crystal & symmetry & system & method & result \\
\hline
CsInSi$_{7}$Te$_{12}$ & No. 1 & - & r²SCAN, harmonic & lowest Γ-point optical phonon frequency (r2SCAN, negative if imaginary) 17 1/cm; maximum Γ-point phonon frequency ω$_{max}$ (r²SCAN, no non-analytic term correction) 492 1/cm; lowest cell-doubling phonon frequency (r2SCAN, negative if imaginary) 11 1/cm; largest imaginary phonon frequency (r2SCAN, given as negative, 0 if none) 0 1/cm; highest frequency in the r²SCAN phonon dispersion 492 1/cm; first moment of the normalized r2SCAN phonon density of states 169 1/cm \\
Sc$_{4}$O$_{5}$ & No. 87 & - & r²SCAN, harmonic & lowest Γ-point optical phonon frequency (r2SCAN, negative if imaginary) 188 1/cm; maximum Γ-point phonon frequency ω$_{max}$ (r²SCAN, no non-analytic term correction) 476 1/cm; lowest cell-doubling phonon frequency (r2SCAN, negative if imaginary) 131 1/cm; largest imaginary phonon frequency (r2SCAN, given as negative, 0 if none) 0 1/cm; highest frequency in the r²SCAN phonon dispersion 494 1/cm; first moment of the normalized r2SCAN phonon density of states 343 1/cm \\
Ba$_{2}$LaAuO$_{6}$ & No. 12 & element: Au & r²SCAN, harmonic & lowest Γ-point optical phonon frequency (r2SCAN, negative if imaginary) 33 1/cm; maximum Γ-point phonon frequency ω$_{max}$ (r²SCAN, no non-analytic term correction) 687 1/cm; lowest cell-doubling phonon frequency (r2SCAN, negative if imaginary) 42 1/cm; largest imaginary phonon frequency (r2SCAN, given as negative, 0 if none) 0 1/cm; highest frequency in the r²SCAN phonon dispersion 720 1/cm; first moment of the normalized r2SCAN phonon density of states 276 1/cm \\
ErHgGa & No. 186 & - & r²SCAN, harmonic & lowest Γ-point optical phonon frequency (r2SCAN, negative if imaginary) 73 1/cm; maximum Γ-point phonon frequency ω$_{max}$ (r²SCAN, no non-analytic term correction) 183 1/cm; lowest cell-doubling phonon frequency (r2SCAN, negative if imaginary) 45 1/cm; largest imaginary phonon frequency (r2SCAN, given as negative, 0 if none) 0 1/cm; highest frequency in the r²SCAN phonon dispersion 191 1/cm; first moment of the normalized r2SCAN phonon density of states 111 1/cm \\
Li$_{4}$ZnGa$_{2}$ & No. 166 & - & r²SCAN, harmonic & lowest Γ-point optical phonon frequency (r2SCAN, negative if imaginary) 93 1/cm; maximum Γ-point phonon frequency ω$_{max}$ (r²SCAN, no non-analytic term correction) 407 1/cm; lowest cell-doubling phonon frequency (r2SCAN, negative if imaginary) 59 1/cm; largest imaginary phonon frequency (r2SCAN, given as negative, 0 if none) 0 1/cm; highest frequency in the r²SCAN phonon dispersion 420 1/cm; first moment of the normalized r2SCAN phonon density of states 235 1/cm \\
Hf4N5 & I4/m & - & r²SCAN, harmonic & lowest Γ-point optical phonon frequency (r2SCAN, negative if imaginary) 75 1/cm; maximum Γ-point phonon frequency ω$_{max}$ (r²SCAN, no non-analytic term correction) 602 1/cm; lowest cell-doubling phonon frequency (r2SCAN, negative if imaginary) 52 1/cm; largest imaginary phonon frequency (r2SCAN, given as negative, 0 if none) 0 1/cm; highest frequency in the r²SCAN phonon dispersion 674 1/cm; first moment of the normalized r2SCAN phonon density of states 342 1/cm \\
LiSc2O3 & C2/m & - & r²SCAN, harmonic & lowest Γ-point optical phonon frequency (r2SCAN, negative if imaginary) 210 1/cm; maximum Γ-point phonon frequency ω$_{max}$ (r²SCAN, no non-analytic term correction) 508 1/cm; lowest cell-doubling phonon frequency (r2SCAN, negative if imaginary) 97 1/cm; largest imaginary phonon frequency (r2SCAN, given as negative, 0 if none) 0 1/cm; highest frequency in the r²SCAN phonon dispersion 552 1/cm; first moment of the normalized r2SCAN phonon density of states 335 1/cm \\
Rb2CaSnTe4 & I-42m & - & r²SCAN+rVV10, harmonic & lowest Γ-point optical phonon frequency (r2SCAN, negative if imaginary) 50 1/cm; maximum Γ-point phonon frequency ω$_{max}$ (r²SCAN, no non-analytic term correction) 202 1/cm; lowest cell-doubling phonon frequency (r2SCAN, negative if imaginary) -16 1/cm; largest imaginary phonon frequency (r2SCAN, given as negative, 0 if none) -16 1/cm; highest frequency in the r²SCAN phonon dispersion 217 1/cm \\
YCuZn$_{4}$ & No. 187 & element: Zn & r²SCAN, harmonic & lowest Γ-point optical phonon frequency (r2SCAN, negative if imaginary) 82 1/cm; maximum Γ-point phonon frequency ω$_{max}$ (r²SCAN, no non-analytic term correction) 254 1/cm; lowest cell-doubling phonon frequency (r2SCAN, negative if imaginary) 56 1/cm; largest imaginary phonon frequency (r2SCAN, given as negative, 0 if none) 0 1/cm; highest frequency in the r²SCAN phonon dispersion 279 1/cm; first moment of the normalized r2SCAN phonon density of states 144 1/cm \\
LuTaP$_{2}$ & No. 194 & - & r²SCAN, harmonic & lowest Γ-point optical phonon frequency (r2SCAN, negative if imaginary) 78 1/cm; maximum Γ-point phonon frequency ω$_{max}$ (r²SCAN, no non-analytic term correction) 371 1/cm; lowest cell-doubling phonon frequency (r2SCAN, negative if imaginary) 43 1/cm; largest imaginary phonon frequency (r2SCAN, given as negative, 0 if none) 0 1/cm; highest frequency in the r²SCAN phonon dispersion 371 1/cm; first moment of the normalized r2SCAN phonon density of states 221 1/cm \\
CsKHgGeTe4 & C2/c & - & r²SCAN+rVV10, harmonic & lowest Γ-point optical phonon frequency (r2SCAN, negative if imaginary) 17 1/cm; maximum Γ-point phonon frequency ω$_{max}$ (r²SCAN, no non-analytic term correction) 245 1/cm; lowest cell-doubling phonon frequency (r2SCAN, negative if imaginary) -7 1/cm; highest frequency in the r²SCAN phonon dispersion 247 1/cm \\
MgBe$_{2}$S$_{3}$ & No. 44 & - & r²SCAN, harmonic & lowest Γ-point optical phonon frequency (r2SCAN, negative if imaginary) 141 1/cm; maximum Γ-point phonon frequency ω$_{max}$ (r²SCAN, no non-analytic term correction) 561 1/cm; lowest cell-doubling phonon frequency (r2SCAN, negative if imaginary) 97 1/cm; largest imaginary phonon frequency (r2SCAN, given as negative, 0 if none) 0 1/cm; highest frequency in the r²SCAN phonon dispersion 623 1/cm; first moment of the normalized r2SCAN phonon density of states 341 1/cm \\
Ni4SiB & P21/m & - & r²SCAN, harmonic & lowest Γ-point optical phonon frequency (r2SCAN, negative if imaginary) 99 1/cm; maximum Γ-point phonon frequency ω$_{max}$ (r²SCAN, no non-analytic term correction) 530 1/cm; lowest cell-doubling phonon frequency (r2SCAN, negative if imaginary) 62 1/cm; largest imaginary phonon frequency (r2SCAN, given as negative, 0 if none) 0 1/cm; highest frequency in the r²SCAN phonon dispersion 545 1/cm; first moment of the normalized r2SCAN phonon density of states 271 1/cm \\